DFT results

DFT (PBE) predicts that rhombohedral Al₃Hf₂Ru (R-3m, rhombohedral) has a volume per atom of 16.9 Å^3/atom. r2SCAN meta-GGA predicts that orthorhombic NNbTe (Pmmn, orthorhombic) has a net magnetization of 0.00 μ_B/atom.